Relaxed structures from a DFT study of these cases:
- RuO4 adsorbed on a full inhibitor layer of butyltrihydroxysilane (bound by Si(nBu)(OH)3 → SiC4H11O3* + ½ H2; 5.6 per nm²) on bare TiN(100)
- the reaction [C4H10O3Si]H* + RuO4 → [C4H10O3Si]ORuO2(OH)* at a full inhibitor layer of butyltrihydroxysilane (bound by Si(nBu)(OH)3 → SiC4H11O3* + ½ H2; 5.6 per nm²) on bare TiN(100)
- the reaction RuO4 → RuO3* + O* at a full inhibitor layer of butyltrihydroxysilane (bound by Si(nBu)(OH)3 → SiC4H11O3* + ½ H2; 5.6 per nm²) on bare TiN(100)
- RuO4 adsorbed on a full inhibitor layer of butyltrihydroxysilane (bound by Si(nBu)(OH)3 → SiC4H11O3* + ½ H2; 5.6 per nm²), less one molecule per cell, on bare TiN(100)
- the reaction RuO4 → RuO3* + O* at a full inhibitor layer of butyltrihydroxysilane (bound by Si(nBu)(OH)3 → SiC4H11O3* + ½ H2; 5.6 per nm²), less one molecule per cell, on bare TiN(100)

They can include metastable forms and reference structures, such as a clean host or a free molecule. Learned potentials proposed many of the starting structures, and made any amorphous part.

A slab (C36H99N80O31RuSi9Ti80), relaxed in r2SCAN+rVV10 with the first 80 atoms held:
336
Lattice="13.3585 0 0 0 13.3585 0 0 0 27.5" pbc="T T F"
N 0 0 6
N 6.679 0 6
Ti 4.676 0.668 6
Ti 11.355 0.668 6
N 2.672 1.336 6
N 9.351 1.336 6
Ti 0.668 2.004 6
Ti 7.347 2.004 6
N 5.343 2.672 6
N 12.023 2.672 6
Ti 3.34 3.34 6
Ti 10.019 3.34 6
N 1.336 4.008 6
N 8.015 4.008 6
Ti 6.011 4.676 6
Ti 12.691 4.676 6
N 4.008 5.343 6
N 10.687 5.343 6
Ti 2.004 6.011 6
Ti 8.683 6.011 6
N 0 6.679 6
N 6.679 6.679 6
Ti 4.676 7.347 6
Ti 11.355 7.347 6
N 2.672 8.015 6
N 9.351 8.015 6
Ti 0.668 8.683 6
Ti 7.347 8.683 6
N 5.343 9.351 6
N 12.023 9.351 6
Ti 3.34 10.019 6
Ti 10.019 10.019 6
N 1.336 10.687 6
N 8.015 10.687 6
Ti 6.011 11.355 6
Ti 12.691 11.355 6
N 4.008 12.023 6
N 10.687 12.023 6
Ti 2.004 12.691 6
Ti 8.683 12.691 6
Ti 0 0 8.112
Ti 6.679 0 8.112
N 4.676 0.668 8.112
N 11.355 0.668 8.112
Ti 2.672 1.336 8.112
Ti 9.351 1.336 8.112
N 0.668 2.004 8.112
N 7.347 2.004 8.112
Ti 5.343 2.672 8.112
Ti 12.023 2.672 8.112
N 3.34 3.34 8.112
N 10.019 3.34 8.112
Ti 1.336 4.008 8.112
Ti 8.015 4.008 8.112
N 6.011 4.676 8.112
N 12.691 4.676 8.112
Ti 4.008 5.343 8.112
Ti 10.687 5.343 8.112
N 2.004 6.011 8.112
N 8.683 6.011 8.112
Ti 0 6.679 8.112
Ti 6.679 6.679 8.112
N 4.676 7.347 8.112
N 11.355 7.347 8.112
Ti 2.672 8.015 8.112
Ti 9.351 8.015 8.112
N 0.668 8.683 8.112
N 7.347 8.683 8.112
Ti 5.343 9.351 8.112
Ti 12.023 9.351 8.112
N 3.34 10.019 8.112
N 10.019 10.019 8.112
Ti 1.336 10.687 8.112
Ti 8.015 10.687 8.112
N 6.011 11.355 8.112
N 12.691 11.355 8.112
Ti 4.008 12.023 8.112
Ti 10.687 12.023 8.112
N 2.004 12.691 8.112
N 8.683 12.691 8.112
Ti 11.347 0.63 10.248
Ti 4.675 0.676 10.228
Ti 0.66 2.008 10.23
Ti 7.358 1.989 10.215
N 5.349 2.675 10.243
Ti 3.337 3.34 10.217
Ti 10.022 3.326 10.228
N 1.336 4.009 10.246
Ti 6.009 4.683 10.236
Ti 12.687 4.669 10.219
N 10.687 5.346 10.25
Ti 1.997 6.02 10.242
Ti 8.685 6.01 10.22
Ti 4.682 7.352 10.219
Ti 11.363 7.365 10.234
N 2.67 8.021 10.245
Ti 0.655 8.701 10.224
Ti 7.345 8.684 10.22
Ti 3.339 10.025 10.233
Ti 10.04 10.033 10.222
N 8.019 10.688 10.224
Ti 6.012 11.364 10.205
Ti 12.677 11.357 10.231
N 4.007 12.029 10.243
N 10.689 12.013 10.239
Ti 1.999 12.693 10.219
Ti 8.709 12.685 10.234
N -0.001 0.005 10.256
N 6.684 0.001 10.255
N 2.67 1.338 10.266
N 9.359 1.328 10.257
N 12.018 2.658 10.275
N 8.014 4.005 10.262
N 4.005 5.349 10.264
N 6.682 6.682 10.25
N 13.355 6.677 10.277
N 9.353 8.018 10.266
N 5.339 9.355 10.263
N 12.025 9.352 10.284
N 1.339 10.696 10.259
N 0.704 8.694 12.217
N 9.999 10.009 12.249
N 5.999 11.358 12.235
N 12.724 11.403 12.214
N 11.355 0.59 12.307
N 4.674 0.689 12.309
N 0.658 2.019 12.311
N 7.357 1.985 12.26
Ti 5.332 2.682 12.32
N 3.35 3.333 12.274
N 10.01 3.341 12.299
Ti 1.348 4.003 12.33
N 12.683 4.639 12.261
N 6.004 4.696 12.32
Ti 10.663 5.331 12.325
N 1.991 6.029 12.331
N 8.684 6 12.278
Ti 6.69 6.694 12.338
N 4.683 7.349 12.28
N 11.354 7.368 12.342
Ti 2.662 8.033 12.329
N 7.331 8.69 12.286
N 3.325 10.047 12.327
Ti 7.96 10.691 12.347
Ti 4.031 12.033 12.326
N 2.018 12.689 12.272
N 8.702 12.693 12.276
Ti 13.34 0.026 12.406
Ti 9.359 1.286 12.43
Ti 8.014 4.003 12.419
Ti 4.015 5.359 12.429
Ti 9.361 8.021 12.441
Ti 6.699 0.027 12.499
Ti 2.68 1.336 12.451
Ti 12.019 2.69 12.471
Ti 13.348 6.638 12.47
Ti 5.342 9.349 12.473
Ti 1.34 10.737 12.507
Ti 12.058 9.333 12.636
Ti 10.729 11.836 12.855
O 11.592 10.483 14.162
O 7.851 10.864 14.194
O 9.434 1.335 14.342
O 6.609 13.349 14.344
O 0.147 0.101 14.37
O 2.536 1.246 14.385
O 11.815 2.536 14.399
O 5.487 2.776 14.405
O 7.854 3.939 14.36
O 1.566 4.035 14.413
O 3.877 5.297 14.379
O 10.747 5.302 14.393
O 13.17 6.214 14.372
O 9.252 7.969 14.365
O 2.846 8.113 14.4
O 12.956 8.716 14.421
O 5.215 9.33 14.394
O 0.999 10.774 14.379
O 4.269 12.109 14.406
O 6.871 6.884 14.469
O 10.055 12.255 14.734
H 9.59 13.135 14.72
H 5.122 1.985 14.948
H 10.347 4.512 14.925
H 1.125 3.294 14.975
H 6.491 6.1 15.002
H 2.415 7.356 14.954
H 12.315 8.198 14.978
H 3.781 11.39 14.952
H 8.966 3.658 15.237
H 5.04 5.118 15.223
H 0.96 6.324 15.209
Si 12.976 10.274 15.189
H 12.906 12.608 15.207
Si 1.246 0.864 15.31
H 3.725 1.011 15.254
Si 10.512 2.095 15.293
H 12.996 2.378 15.274
Si 6.608 3.574 15.327
Si 2.628 4.906 15.337
H 10.51 7.721 15.254
Si 3.934 8.964 15.318
H 2.235 10.457 15.254
Si 5.404 12.915 15.321
Si 11.906 5.979 15.356
Si 8.031 7.653 15.382
H 6.654 9.366 15.351
Ru 8.934 10.777 15.61
O 1.849 6.298 15.738
O 3.132 10.352 15.711
H 11.523 12.024 15.749
O 4.601 0.929 15.769
O 0.515 2.272 15.782
O 9.827 3.519 15.771
O 5.902 4.989 15.765
O 11.297 7.433 15.802
O 7.41 9.096 15.936
O 12.488 11.901 15.898
H 7.417 1.607 16.488
H 3.398 2.982 16.621
H 8.805 5.685 16.608
H 0.74 8.729 16.641
H 6.162 10.971 16.563
H 4.635 7.05 16.657
H 1.955 12.296 16.663
H 11.766 0.539 16.755
C 10.842 1.112 16.837
C 7.141 2.618 16.822
H 12.526 4.052 16.783
O 9.849 10.115 16.839
C 5.945 12.007 16.834
C 1.784 0 16.863
H 10.037 0.363 16.876
C 3.156 4.021 16.873
C 12.395 5.128 16.919
C 8.501 6.7 16.892
C 4.385 8.093 16.883
C 0.155 9.624 16.883
H 2.779 0.405 17.083
H 8.085 3.074 17.137
H 0.048 5.514 17.099
H 6.928 12.425 17.097
H 4.114 4.469 17.161
H 5.325 8.537 17.233
H 0.887 10.362 17.245
H 9.414 7.182 17.256
H 6.542 6.217 17.713
H 2.407 7.704 17.682
H 11.702 8.736 17.695
H 5.273 2.083 17.8
H 4.061 11.578 17.811
H 1.277 3.578 17.871
C 6.226 2.557 18.047
C 7.49 6.649 18.045
C 3.346 8.16 18.009
H 13.327 13.025 18.002
C 0.931 0.167 18.127
C 2.23 4.066 18.093
H 10.618 4.865 18.13
C 12.57 9.29 18.05
C 5.032 12.017 18.062
C 10.857 1.866 18.171
H 10.043 2.598 18.21
C 11.554 5.428 18.166
H 11.279 6.487 18.18
H 3.114 9.208 18.233
H 11.612 11.217 18.184
H 0.715 1.229 18.295
H 11.786 2.441 18.257
H 1.996 5.109 18.336
H 5.99 3.576 18.375
H 7.269 7.67 18.378
H 4.83 13.048 18.373
H 13.105 8.621 18.74
C 12.099 10.498 18.848
H 7.138 0.789 18.858
H 8.262 4.826 18.881
H 5.902 10.232 18.878
H 4.069 6.421 19.042
H 3.085 2.352 19.059
C 6.883 1.801 19.198
C 8.019 5.84 19.225
C 5.649 11.243 19.223
H 1.83 11.887 19.186
H 11.533 0.17 19.306
H 9.794 0.362 19.27
C 2.871 3.399 19.305
C 3.816 7.463 19.279
H 12.973 11.004 19.269
H 2.624 0.062 19.446
C 10.736 0.918 19.359
H 7.837 2.284 19.445
H 12.613 4.06 19.446
C 1.636 12.954 19.355
H 3.846 3.865 19.494
C 12.306 5.111 19.452
H 13.236 5.691 19.465
H 10.242 9.64 19.542
H 6.602 11.71 19.499
H 8.963 6.277 19.563
H 4.746 7.926 19.626
C 11.136 10.109 19.96
H 6.094 5.309 20.078
H 1.843 7.018 20.059
H 5.058 1.23 20.223
H 3.798 10.661 20.187
C 6.01 1.722 20.442
H 1.045 3.005 20.402
C 7.039 5.764 20.387
C 2.769 7.502 20.383
C 4.738 11.158 20.439
H 10.817 10.978 20.541
C 2.018 3.474 20.561
H 13.257 12.633 20.625
C 10.788 1.638 20.698
H 10.581 4.82 20.733
C 11.502 5.408 20.708
H 2.52 8.532 20.651
H 11.598 9.398 20.651
C 0.865 13.142 20.653
H 0.672 0.841 20.844
H 11.726 2.188 20.813
H 9.973 2.361 20.789
H 5.781 2.72 20.825
H 11.223 6.464 20.751
H 6.81 6.761 20.773
H 4.492 12.152 20.82
H 1.837 4.512 20.851
H 6.499 1.161 21.241
H 7.441 5.171 21.211
H 3.113 6.995 21.286
H 5.204 10.596 21.251
H 2.499 2.968 21.401
H 10.71 0.94 21.534
H 1.422 12.747 21.506
H 12.071 5.175 21.611
